DFT results

Calculations on Sn$_5$Np$_3$Si$_2$ (Cmmm, orthorhombic) with r²SCAN yield a volume of 24.4 Å³/atom.